Relaxed structures from a DFT study of these cases:
- a layer of atomic F on the Pt(111) surface; 4.2 F atoms/nm²
- subsurface interstitial F under the Pt(111) surface

They can include metastable forms, forms that only their symmetry keeps from distorting, and reference structures, such as a clean host or a free molecule. Many lattices were held, and may come from another functional. Learned potentials proposed many of the starting structures, and made any amorphous part.

A slab (2 F and 42 Pt atoms), relaxed in rev-vdW-DF2 with the first 14 atoms held:
44
Lattice="7.3901 0 0 -3.695 6.4 0 0 0 24.9" pbc="T T F"
Pt 4.223 0.61 5.5
Pt -0.528 1.524 5.5
Pt 2.111 2.438 5.5
Pt 4.751 3.352 5.5
Pt 0 4.267 5.5
Pt 2.639 5.181 5.5
Pt -2.112 6.095 5.5
Pt 5.807 0.305 7.781
Pt 1.056 1.219 7.781
Pt 3.695 2.133 7.781
Pt -1.056 3.048 7.781
Pt 1.584 3.962 7.781
Pt 4.223 4.876 7.781
Pt -0.528 5.79 7.781
Pt 0.531 2.735 10.04
Pt 2.645 0.9 10.052
Pt 5.276 1.816 10.065
Pt 3.169 3.649 10.054
Pt -1.585 4.561 10.052
Pt 1.056 5.48 10.064
Pt 3.693 6.391 10.055
Pt -0.536 1.506 12.319
Pt 2.11 2.43 12.309
Pt 4.73 3.334 12.334
Pt -0.006 4.254 12.316
Pt 2.633 5.183 12.339
Pt -2.097 6.081 12.315
Pt 4.235 0.6 12.375
Pt 1.041 1.242 14.554
Pt 3.653 2.143 14.645
Pt -1.081 3.064 14.56
Pt 1.571 3.999 14.591
Pt 4.217 4.903 14.575
Pt -0.523 5.816 14.622
Pt 5.815 0.318 14.701
Pt 0.482 2.892 16.837
Pt -1.608 4.664 16.843
Pt -0.08 0.171 16.908
Pt 2.597 1.12 16.908
Pt 5.229 2.011 16.928
Pt 3.15 3.826 16.892
Pt 1 5.639 16.977
F 1.316 0.432 18.579
F 0.931 5.515 18.94

A slab (2 F and 42 Pt atoms), relaxed in rev-vdW-DF2 with the first 14 atoms held:
44
Lattice="7.3901 0 0 -3.695 6.4 0 0 0 24.9" pbc="T T F"
Pt 4.223 0.61 5.5
Pt -0.528 1.524 5.5
Pt 2.111 2.438 5.5
Pt 4.751 3.352 5.5
Pt 0 4.267 5.5
Pt 2.639 5.181 5.5
Pt -2.112 6.095 5.5
Pt 5.807 0.305 7.781
Pt 1.056 1.219 7.781
Pt 3.695 2.133 7.781
Pt -1.056 3.048 7.781
Pt 1.584 3.962 7.781
Pt 4.223 4.876 7.781
Pt -0.528 5.79 7.781
Pt 5.269 1.833 10.041
Pt 3.692 6.399 10.05
Pt 2.627 0.915 10.059
Pt 0.518 2.748 10.051
Pt 3.16 3.658 10.058
Pt -1.592 4.576 10.07
Pt 1.043 5.485 10.054
Pt 4.203 0.601 12.316
Pt -0.539 1.538 12.3
Pt 2.093 2.441 12.317
Pt 4.74 3.35 12.335
Pt 2.645 5.185 12.317
Pt -0.012 4.291 12.355
Pt -2.125 6.084 12.37
Pt 5.836 0.299 14.548
Pt 1.07 1.216 14.581
Pt 3.711 2.115 14.572
Pt -1.033 3.064 14.595
Pt 1.613 3.966 14.576
Pt 4.234 4.84 14.67
Pt -0.531 5.802 14.705
Pt 5.43 1.789 16.838
Pt 0.625 2.717 16.837
Pt 0.113 0.002 16.897
Pt 2.804 0.864 16.919
Pt 3.327 3.653 16.902
Pt 1.227 5.456 16.89
Pt -1.43 4.556 17.005
F 2.852 2.253 18.589
F -1.502 4.429 18.966

A slab (2 F and 42 Pt atoms), relaxed in rev-vdW-DF2 with the first 14 atoms held:
44
Lattice="7.3901 0 0 -3.695 6.4 0 0 0 24.9" pbc="T T F"
Pt 4.223 0.61 5.5
Pt -0.528 1.524 5.5
Pt 2.111 2.438 5.5
Pt 4.751 3.352 5.5
Pt 0 4.267 5.5
Pt 2.639 5.181 5.5
Pt -2.112 6.095 5.5
Pt 5.807 0.305 7.781
Pt 1.056 1.219 7.781
Pt 3.695 2.133 7.781
Pt -1.056 3.048 7.781
Pt 1.584 3.962 7.781
Pt 4.223 4.876 7.781
Pt -0.528 5.79 7.781
Pt 3.164 3.657 10.045
Pt -1.583 4.569 10.049
Pt 0 0.001 10.058
Pt 2.635 0.912 10.054
Pt 5.281 1.824 10.051
Pt 0.527 2.739 10.065
Pt 1.056 5.483 10.055
Pt 4.229 0.605 12.313
Pt 2.103 2.428 12.335
Pt 4.754 3.354 12.307
Pt -0.004 4.261 12.33
Pt 2.634 5.167 12.326
Pt -2.118 6.102 12.331
Pt -0.527 1.517 12.353
Pt 5.808 0.293 14.608
Pt 3.697 2.128 14.557
Pt -1.055 3.045 14.611
Pt 1.575 3.943 14.61
Pt 4.217 4.879 14.585
Pt -0.532 5.792 14.574
Pt 1.034 1.215 14.674
Pt 2.672 0.918 16.885
Pt 5.254 1.821 16.877
Pt 3.189 3.645 16.865
Pt -1.585 4.574 16.867
Pt 1.039 5.49 16.872
Pt -3.687 6.388 16.946
Pt 0.529 2.755 16.953
F 0.501 2.911 18.912
F 3.608 6.203 18.901

A slab (2 F and 42 Pt atoms), relaxed in rev-vdW-DF2 with the first 14 atoms held:
44
Lattice="7.3901 0 0 -3.695 6.4 0 0 0 24.9" pbc="T T F"
Pt 4.223 0.61 5.5
Pt -0.528 1.524 5.5
Pt 2.111 2.438 5.5
Pt 4.751 3.352 5.5
Pt 0 4.267 5.5
Pt 2.639 5.181 5.5
Pt -2.112 6.095 5.5
Pt 5.807 0.305 7.781
Pt 1.056 1.219 7.781
Pt 3.695 2.133 7.781
Pt -1.056 3.048 7.781
Pt 1.584 3.962 7.781
Pt 4.223 4.876 7.781
Pt -0.528 5.79 7.781
Pt 0 0 10.041
Pt 2.638 0.913 10.054
Pt 5.28 1.828 10.055
Pt 0.523 2.745 10.057
Pt 3.167 3.658 10.055
Pt -1.579 4.573 10.056
Pt 1.056 5.48 10.056
Pt 4.174 0.605 12.311
Pt -0.523 1.517 12.319
Pt 2.132 2.481 12.312
Pt 4.778 3.313 12.312
Pt 2.641 5.188 12.318
Pt -2.12 6.093 12.318
Pt 0 4.266 12.363
Pt 5.67 0.318 14.507
Pt 1.135 1.333 14.507
Pt 4.279 4.754 14.509
Pt 3.696 2.135 14.663
Pt -1.02 3.001 14.664
Pt 1.608 4.02 14.663
Pt -0.59 5.787 14.662
F 0.001 0.01 16.002
Pt 2.62 0.953 16.987
Pt 5.263 1.805 16.988
Pt 0.535 2.764 16.987
Pt 3.205 3.671 16.984
Pt -1.576 4.572 16.985
Pt 1.045 5.493 16.981
Pt 0.013 0.024 17.97
F 0.021 0.03 19.876

A slab (2 F and 42 Pt atoms), relaxed in rev-vdW-DF2 with the first 14 atoms held:
44
Lattice="7.3901 0 0 -3.695 6.4 0 0 0 24.9" pbc="T T F"
Pt 4.223 0.61 5.5
Pt -0.528 1.524 5.5
Pt 2.111 2.438 5.5
Pt 4.751 3.352 5.5
Pt 0 4.267 5.5
Pt 2.639 5.181 5.5
Pt -2.112 6.095 5.5
Pt 5.807 0.305 7.781
Pt 1.056 1.219 7.781
Pt 3.695 2.133 7.781
Pt -1.056 3.048 7.781
Pt 1.584 3.962 7.781
Pt 4.223 4.876 7.781
Pt -0.528 5.79 7.781
Pt 3.154 3.656 10.044
Pt 3.695 6.39 10.045
Pt 2.637 0.911 10.051
Pt 5.272 1.833 10.063
Pt 0.518 2.744 10.067
Pt -1.578 4.57 10.068
Pt 1.059 5.491 10.054
Pt 4.224 0.608 12.323
Pt -0.538 1.548 12.341
Pt 2.105 2.449 12.318
Pt 4.784 3.364 12.34
Pt 2.643 5.168 12.324
Pt -2.114 6.107 12.32
Pt -0.019 4.238 12.374
Pt 5.821 0.317 14.538
Pt 3.695 2.189 14.527
Pt 1.066 1.252 14.571
Pt 1.574 3.973 14.6
Pt 4.304 4.904 14.568
Pt -0.484 5.778 14.572
F -1.131 2.94 14.869
Pt 5.476 2.061 16.681
Pt 0.084 0.12 16.843
Pt 3.29 3.761 16.843
Pt 2.711 1.001 16.86
Pt 0.696 2.841 16.922
Pt -1.491 4.738 16.904
Pt 1.169 5.521 16.867
Pt 4.529 0.909 18.689
F 4.806 1.076 20.577

A slab (2 F and 42 Pt atoms), relaxed in rev-vdW-DF2 with the first 14 atoms held:
44
Lattice="7.3901 0 0 -3.695 6.4 0 0 0 24.9" pbc="T T F"
Pt 4.223 0.61 5.5
Pt -0.528 1.524 5.5
Pt 2.111 2.438 5.5
Pt 4.751 3.352 5.5
Pt 0 4.267 5.5
Pt 2.639 5.181 5.5
Pt -2.112 6.095 5.5
Pt 5.807 0.305 7.781
Pt 1.056 1.219 7.781
Pt 3.695 2.133 7.781
Pt -1.056 3.048 7.781
Pt 1.584 3.962 7.781
Pt 4.223 4.876 7.781
Pt -0.528 5.79 7.781
Pt 5.289 1.836 10.045
Pt 0.537 2.735 10.044
Pt 7.387 0.003 10.053
Pt 2.646 0.909 10.068
Pt 3.175 3.66 10.051
Pt -1.581 4.58 10.069
Pt 1.059 5.479 10.062
Pt 4.213 0.593 12.34
Pt -0.514 1.537 12.324
Pt 2.111 2.43 12.318
Pt 4.748 3.348 12.321
Pt -0.02 4.294 12.341
Pt 2.646 5.186 12.324
Pt -2.072 6.097 12.374
Pt 5.791 0.311 14.539
Pt 1.539 3.934 14.529
Pt 1.055 1.207 14.598
Pt 3.666 2.128 14.572
Pt -1.116 3.104 14.569
Pt 4.216 4.923 14.573
F -0.404 5.78 14.863
Pt 0.744 5.538 16.672
Pt 5.134 1.833 16.843
Pt 0.376 2.79 16.844
Pt 7.3 0.069 16.868
Pt 2.467 1.01 16.923
Pt 3.057 3.669 16.861
Pt -1.776 4.56 16.904
Pt 2.21 5.288 18.681
F 1.879 5.405 20.564

A slab (2 F and 42 Pt atoms), relaxed in rev-vdW-DF2 with the first 14 atoms held:
44
Lattice="7.3901 0 0 -3.695 6.4 0 0 0 24.9" pbc="T T F"
Pt 4.223 0.61 5.5
Pt -0.528 1.524 5.5
Pt 2.111 2.438 5.5
Pt 4.751 3.352 5.5
Pt 0 4.267 5.5
Pt 2.639 5.181 5.5
Pt -2.112 6.095 5.5
Pt 5.807 0.305 7.781
Pt 1.056 1.219 7.781
Pt 3.695 2.133 7.781
Pt -1.056 3.048 7.781
Pt 1.584 3.962 7.781
Pt 4.223 4.876 7.781
Pt -0.528 5.79 7.781
Pt 0.515 2.741 10.044
Pt 1.056 5.476 10.045
Pt 2.632 0.919 10.062
Pt 5.27 1.828 10.068
Pt 3.173 3.654 10.068
Pt -1.58 4.576 10.054
Pt 3.693 6.395 10.051
Pt 4.214 0.631 12.342
Pt -0.535 1.532 12.319
Pt 2.145 2.446 12.34
Pt 0.004 4.251 12.324
Pt 2.636 5.19 12.32
Pt -2.11 6.091 12.322
Pt 4.732 3.322 12.373
Pt 1.054 1.269 14.526
Pt -0.516 5.797 14.536
Pt 5.815 0.331 14.575
Pt -1.069 3.052 14.601
Pt 1.661 3.983 14.569
Pt 4.264 4.855 14.569
F 3.615 2.017 14.863
Pt 2.816 1.123 16.688
Pt 0.64 2.834 16.843
Pt 1.129 5.593 16.842
Pt 0.057 0.078 16.856
Pt 5.429 1.917 16.92
Pt 3.25 3.806 16.897
Pt -1.481 4.598 16.865
Pt -1.832 6.369 18.697
F 2.004 0.062 20.605

A slab (2 F and 42 Pt atoms), relaxed in rev-vdW-DF2 with the first 14 atoms held:
44
Lattice="7.3901 0 0 -3.695 6.4 0 0 0 24.9" pbc="T T F"
Pt 4.223 0.61 5.5
Pt -0.528 1.524 5.5
Pt 2.111 2.438 5.5
Pt 4.751 3.352 5.5
Pt 0 4.267 5.5
Pt 2.639 5.181 5.5
Pt -2.112 6.095 5.5
Pt 5.807 0.305 7.781
Pt 1.056 1.219 7.781
Pt 3.695 2.133 7.781
Pt -1.056 3.048 7.781
Pt 1.584 3.962 7.781
Pt 4.223 4.876 7.781
Pt -0.528 5.79 7.781
Pt -1.581 4.561 10.045
Pt 2.639 0.908 10.054
Pt 5.283 1.815 10.054
Pt 0.53 2.73 10.058
Pt 3.166 3.648 10.055
Pt 1.06 5.476 10.057
Pt 3.696 6.389 10.056
Pt 4.232 0.605 12.327
Pt -0.52 1.501 12.336
Pt 4.749 3.343 12.308
Pt 0.005 4.254 12.314
Pt 2.623 5.158 12.347
Pt -2.114 6.087 12.316
Pt 2.118 2.423 12.353
Pt 5.811 0.322 14.628
Pt 1.036 1.229 14.632
Pt 3.72 2.149 14.618
Pt -1.067 3.072 14.566
Pt 1.546 3.951 14.647
Pt 4.197 4.893 14.573
Pt -0.534 5.823 14.563
Pt -1.621 4.718 16.826
Pt -0.021 0.067 16.913
Pt 2.597 1.045 16.891
Pt 5.185 1.969 16.914
Pt 0.484 2.936 16.925
Pt 3.118 3.765 16.902
Pt 1.005 5.625 16.895
F -0.811 2.466 18.589
F 3.765 6.217 18.871

A slab (2 F and 42 Pt atoms), relaxed in rev-vdW-DF2 with the first 14 atoms held:
44
Lattice="7.3901 0 0 -3.695 6.4 0 0 0 24.9" pbc="T T F"
Pt 4.223 0.61 5.5
Pt -0.528 1.524 5.5
Pt 2.111 2.438 5.5
Pt 4.751 3.352 5.5
Pt 0 4.267 5.5
Pt 2.639 5.181 5.5
Pt -2.112 6.095 5.5
Pt 5.807 0.305 7.781
Pt 1.056 1.219 7.781
Pt 3.695 2.133 7.781
Pt -1.056 3.048 7.781
Pt 1.584 3.962 7.781
Pt 4.223 4.876 7.781
Pt -0.528 5.79 7.781
Pt -1.589 4.584 10.05
Pt 2.627 0.92 10.055
Pt 5.278 1.829 10.053
Pt 0.52 2.745 10.054
Pt 3.164 3.666 10.051
Pt 1.052 5.492 10.055
Pt 3.693 6.399 10.065
Pt 4.211 0.631 12.327
Pt -0.54 1.528 12.347
Pt 2.101 2.446 12.321
Pt 4.733 3.359 12.32
Pt -0.018 4.271 12.311
Pt 2.623 5.198 12.342
Pt -2.13 6.103 12.355
Pt 5.831 0.3 14.648
Pt 3.648 2.141 14.62
Pt -1.091 3.064 14.585
Pt 1.56 3.963 14.572
Pt 4.191 4.913 14.646
Pt -0.544 5.804 14.573
Pt 1.004 1.189 14.651
Pt 5.305 1.783 16.848
Pt 0.535 2.718 16.843
Pt -1.557 4.443 16.843
Pt 0.998 5.509 16.822
Pt 2.622 0.971 16.858
Pt 3.176 3.681 16.852
F 3.388 5.433 18.448
Pt -2.111 5.97 18.799
F -0.353 6.379 19.503

A slab (2 F and 42 Pt atoms), relaxed in rev-vdW-DF2 with the first 14 atoms held:
44
Lattice="7.3901 0 0 -3.695 6.4 0 0 0 24.9" pbc="T T F"
Pt 4.223 0.61 5.5
Pt -0.528 1.524 5.5
Pt 2.111 2.438 5.5
Pt 4.751 3.352 5.5
Pt 0 4.267 5.5
Pt 2.639 5.181 5.5
Pt -2.112 6.095 5.5
Pt 5.807 0.305 7.781
Pt 1.056 1.219 7.781
Pt 3.695 2.133 7.781
Pt -1.056 3.048 7.781
Pt 1.584 3.962 7.781
Pt 4.223 4.876 7.781
Pt -0.528 5.79 7.781
Pt 2.625 0.912 10.047
Pt 5.279 1.824 10.047
Pt 3.168 3.662 10.045
Pt 7.387 0.001 10.066
Pt 0.516 2.743 10.055
Pt -1.587 4.581 10.061
Pt 1.056 5.478 10.062
Pt 4.213 0.601 12.301
Pt 2.094 2.435 12.3
Pt 4.734 3.356 12.312
Pt -0.02 4.266 12.336
Pt 2.634 5.186 12.349
Pt -0.543 1.521 12.352
Pt -2.124 6.1 12.372
Pt 3.67 2.114 14.524
Pt -1.099 3.089 14.605
Pt 1.548 3.914 14.576
Pt -0.532 5.775 14.614
Pt 5.819 0.311 14.65
Pt 0.996 1.192 14.661
Pt 4.171 4.921 14.653
Pt 2.704 0.944 16.808
Pt 5.238 1.91 16.815
Pt 3.095 3.647 16.799
Pt 1.004 5.462 16.804
Pt 0.447 2.649 16.915
Pt -1.735 4.617 16.941
Pt 0.628 0.201 18.399
F 2.462 5.883 18.494
F 2.399 0.863 19.037

A slab (2 F and 42 Pt atoms), relaxed in rev-vdW-DF2 with the first 14 atoms held:
44
Lattice="7.3901 0 0 -3.695 6.4 0 0 0 24.9" pbc="T T F"
Pt 4.223 0.61 5.5
Pt -0.528 1.524 5.5
Pt 2.111 2.438 5.5
Pt 4.751 3.352 5.5
Pt 0 4.267 5.5
Pt 2.639 5.181 5.5
Pt -2.112 6.095 5.5
Pt 5.807 0.305 7.781
Pt 1.056 1.219 7.781
Pt 3.695 2.133 7.781
Pt -1.056 3.048 7.781
Pt 1.584 3.962 7.781
Pt 4.223 4.876 7.781
Pt -0.528 5.79 7.781
Pt 1.058 5.483 10.043
Pt 7.384 0.005 10.068
Pt 2.631 0.913 10.053
Pt 5.279 1.829 10.053
Pt 0.52 2.739 10.052
Pt 3.169 3.664 10.054
Pt -1.593 4.578 10.06
Pt 4.221 0.614 12.31
Pt 2.114 2.438 12.314
Pt 4.742 3.345 12.337
Pt 0.001 4.271 12.303
Pt 2.641 5.188 12.344
Pt -0.525 1.527 12.357
Pt -2.117 6.092 12.354
Pt 5.842 0.296 14.631
Pt 1.05 1.174 14.634
Pt 3.734 2.155 14.622
Pt -1.039 3.035 14.584
Pt 1.612 3.942 14.573
Pt -0.517 5.788 14.573
Pt 4.22 4.914 14.667
Pt 2.724 1.045 16.805
Pt 0.624 2.722 16.826
Pt -1.523 4.39 16.821
Pt 0.968 5.498 16.792
Pt 5.487 1.696 16.95
Pt 3.263 3.7 16.93
F -2.365 6.178 18.236
Pt 3.038 5.908 18.424
F 1.25 5.576 19.176

A slab (2 F and 42 Pt atoms), relaxed in rev-vdW-DF2 with the first 14 atoms held:
44
Lattice="7.3901 0 0 -3.695 6.4 0 0 0 24.9" pbc="T T F"
Pt 4.223 0.61 5.5
Pt -0.528 1.524 5.5
Pt 2.111 2.438 5.5
Pt 4.751 3.352 5.5
Pt 0 4.267 5.5
Pt 2.639 5.181 5.5
Pt -2.112 6.095 5.5
Pt 5.807 0.305 7.781
Pt 1.056 1.219 7.781
Pt 3.695 2.133 7.781
Pt -1.056 3.048 7.781
Pt 1.584 3.962 7.781
Pt 4.223 4.876 7.781
Pt -0.528 5.79 7.781
Pt 2.637 0.907 10.046
Pt 5.281 1.824 10.047
Pt 3.17 3.663 10.048
Pt 0 0.002 10.074
Pt 0.523 2.74 10.058
Pt -1.582 4.576 10.058
Pt 1.063 5.485 10.054
Pt 4.229 0.607 12.316
Pt 2.11 2.431 12.311
Pt 4.753 3.35 12.31
Pt 0 4.268 12.325
Pt -0.514 1.519 12.363
Pt 2.645 5.176 12.352
Pt -2.116 6.099 12.358
Pt 5.853 0.307 14.646
Pt 3.697 2.126 14.568
Pt -1.075 3.04 14.585
Pt 1.577 3.952 14.581
Pt -0.512 5.788 14.589
Pt 1.065 1.167 14.697
Pt 4.199 4.907 14.659
Pt 5.344 1.888 16.842
Pt 0.546 2.741 16.846
Pt 3.16 3.625 16.834
Pt -1.596 4.57 16.83
Pt 1.101 5.431 16.825
Pt 2.551 0.86 16.881
Pt 5.225 0.419 18.942
F 3.239 0.777 18.971
F 7.104 0.059 19.128

A slab (2 F and 42 Pt atoms), relaxed in rev-vdW-DF2 with the first 14 atoms held:
44
Lattice="7.3901 0 0 -3.695 6.4 0 0 0 24.9" pbc="T T F"
Pt 4.223 0.61 5.5
Pt -0.528 1.524 5.5
Pt 2.111 2.438 5.5
Pt 4.751 3.352 5.5
Pt 0 4.267 5.5
Pt 2.639 5.181 5.5
Pt -2.112 6.095 5.5
Pt 5.807 0.305 7.781
Pt 1.056 1.219 7.781
Pt 3.695 2.133 7.781
Pt -1.056 3.048 7.781
Pt 1.584 3.962 7.781
Pt 4.223 4.876 7.781
Pt -0.528 5.79 7.781
Pt 2.624 0.915 10.047
Pt 5.276 1.826 10.051
Pt 0.516 2.74 10.056
Pt 3.162 3.661 10.051
Pt -1.588 4.581 10.053
Pt 1.051 5.484 10.058
Pt 3.687 6.394 10.068
Pt 4.212 0.613 12.313
Pt 2.093 2.439 12.315
Pt 4.732 3.357 12.315
Pt -0.018 4.26 12.322
Pt -0.552 1.515 12.357
Pt 2.622 5.186 12.356
Pt -2.132 6.1 12.352
Pt 1.016 1.189 14.647
Pt 3.669 2.122 14.573
Pt -1.089 3.068 14.587
Pt 1.572 3.964 14.592
Pt -0.527 5.798 14.579
Pt 5.837 0.287 14.683
Pt 4.199 4.911 14.653
Pt 2.698 0.983 16.83
Pt 0.554 2.729 16.824
Pt 3.169 3.681 16.846
Pt -1.575 4.49 16.831
Pt 5.332 1.834 16.85
Pt 1.125 5.535 16.883
Pt -1.57 5.987 18.906
F 0.249 0.006 18.998
F 0.403 5.557 19.002
